Cd2LaAuTe4 (P2/m); DFT (PBEsol); V/N: 28.4 Å³/atom
LiRuO3 (R-3); SevenNet-l3i5 (machine-learned potential); V/N: 11.0 Å³/atom